Computed values

Compound	Case	Method	Remark	Harmonic frequency [cm⁻¹]
bare Si(001) slab with the (2×1) reconstruction	band of the Ge-H stretch of GeH bonded to Ge and two Si (one mode per cell) at the reacting site after the step PH3(g) → PH2* + H* (at the two atoms of one dimer (bare Ge and bare Ge)), 2.4 nm² supercell	PBEsol	the product may have lower forms	2015